H<sub>3</sub>PO<sub>4</sub>-facilitated rupture of the Si–N linkage SiF<sub>2</sub>-NH by H2O in a cyclic SiF<sub>2</sub>NH(SiH<sub>2</sub>NH)<sub>2</sub> cluster model of silicon nitride under aqueous conditions, 3 further explicit waters, etchant at 1 mol/L, associative path / PBE0-D3(BJ)/SMD//B3LYP-D4 (remark: this method missed its lab check) / Gibbs energy of the reactant complex relative to the separated reactants (25 °C) 25.0 kJ/mol / Gibbs energy of the first intermediate relative to the separated reactants (adduct, 25 °C) 25.3 kJ/mol / Gibbs energy of the second transition state relative to the separated reactants (H transfer, 25 °C) 27.7 kJ/mol / Gibbs energy of the second intermediate relative to the separated reactants (adduct, 25 °C) 7.3 kJ/mol / Gibbs energy of the third transition state relative to the separated reactants (Si-O forms, 25 °C) 41.8 kJ/mol / Gibbs energy of the third intermediate relative to the separated reactants (adduct, 25 °C) 9.8 kJ/mol
antipolar o-Hf<sub>0.5</sub>Zr<sub>0.5</sub>O<sub>2</sub> (Pbca) with 12.5% of cation sites occupied by Sc and 6.25% by Mo, stress-free, one quasi-random Hf13Zr13Sc4Mo2O64 cell / HSE06 on r2SCAN+rVV10 geometries (remark: not checked against measurements) / highest filled level relative to the polar Pca21 phase's (aligned at the anions) -0.11 eV / lowest empty level relative to the polar Pca21 phase's (aligned at the anions) -0.11 eV
amorphous indium gallium oxide with an atomic In:Ga ratio of 1:2, O atom (bonded to 1 In and 2 Ga; 2.62 Å from the defect) at an O vacancy holding one H (charge +1; as H on metal; the missing O was bonded to 1 In and 2 Ga; nearest metals Ga at 1.7 Å, In at 2.0 Å, Ga at 2.6 Å, Ga at 3.3 Å and In at 3.4 Å) / r²SCAN (remark: such values missed their lab check; a learned potential made the glass) / quadrupole coupling C_Q of ¹⁷O 4.45 MHz / field-gradient asymmetry η 0.80
3C-carborundum, (C<sub>Si</sub>–C<sub>Si</sub>) defect complex, 3C polytype, charge +1, spin 1/2, about Cs symmetry, nucleus: C with 4 Si at 1.88 to 1.89 Å, 2.93 Å from the atom with the most spin, mean of 2 alike / HSE06 / principal ¹³C hyperfine value (smallest in size) 10.4 MHz / principal ¹³C hyperfine value (middle in size) 10.7 MHz / principal ¹³C hyperfine value (largest in size) 22.4 MHz / core-polarization part of the isotropic ¹³C hyperfine coupling -3.94 MHz
α-AlF3(01-12) with one added AlF3 unit, added Al atom (originally bonded to 5 F) carrying 1 CF3COO (the surface has 1 F fewer), 1.92 nm² cell / r2SCAN+rVV10 (remark: a state may be metastable) / Bader charge of the Al atom 2.64 e / total Bader charge of the ligands -0.86 e / outward displacement of the Al atom 0.31 Å / length of the Al atom's shortest bond to the surface 1.81 Å / number of the Al atom's remaining bonds to the surface 3
Al<sub>3</sub>Ru<sub>2</sub> [I4/mmm, tetragonal], suspended 0.75 nm diameter [100]-oriented nanowire, 10 atoms per repeat, as Al6Ru4 / RPBE on rescaled r2SCAN geometries (remark: functionals differ widely on its moments) / density of states at the Fermi level 0.933 states/(eV atom)
(111) face of TiN with NH filling all positions of the missing next nitrogen layer, surface N atom (bonded to 2 H and 3 Ti; donating an H bond to Cl; 0.2 Å above the adsorbate-free surface's top heavy atom) beside reacted HCl (split into Cl (with no bond to the surface) and H (on N)), coverage 1.08 per nm² / r2SCAN on r2SCAN+rVV10 geometries (remark: an idealized termination; other products may be lower) / Bader charge of N (ground state) -1.51 e / Bader charge of N (with the core hole, counting its charge) -1.36 e
GaF3(01-12) at its sixfold site, ligand transfer F* + SiHCl(CH3)2 → Cl* + SiHF(CH3)2, which hands Cl to a top Ga atom (originally bonded to 6 F), 2.01 nm² cell / r2SCAN+rVV10 (remark: this method missed its lab check on barriers; a lower path may exist) / activation barrier (from the adsorbed state) 0.96 eV / transition-state energy (relative to the separated reactants) -0.26 eV / reverse barrier (from the adsorbed products) 1.69 eV
sapphire (aluminium oxide), S<sub>O</sub> center, charge +4, S relaxed off the site, like an interstitial beside a vacancy / r²SCAN / displacement of S from the lattice site 1.27 Å
a-SiO<sub>2</sub> (4.1 OH/nm²), reaction O-H* + O-GeBr3* → (O)2GeBr2* + HBr (later ligand exchange; following O-H* + GeBr4 → O-GeBr3* + HBr; the grafted Ge is bonded to one O of the surface), 1.45 nm² cell / r2SCAN+rVV10 (remark: one patch of a glass that a learned potential made) / length of the new Ge-O bond in the product 1.78 Å / length of the new H-O bond in the product 0.97 Å
zircon (ZrSiO<sub>4</sub>), Pt<sub>i</sub> center / HSE06 (remark: a lower state may be missing; spin-orbit coupling matters here, and is left out; less sure for a partly filled d or f shell; a charge may not be stable; the carriers may be the host's own; the host's gap may be too narrow; this method missed its lab check) / transition level above valence band (-2/-3) 6.30 eV / transition level below conduction band (-2/-3) 0.16 eV
RuAl [Pm-3m], randomly placed Ge atoms on Al sites, 11.8 per 100 lattice sites, or 24% of the Al sites / PBEsol / root-mean-square displacement of the atoms from their lattice sites 0.04 Å / largest principal strain against the perfect crystal at equal volume (in any cell, uncertain by up to 2 points) 0.2 %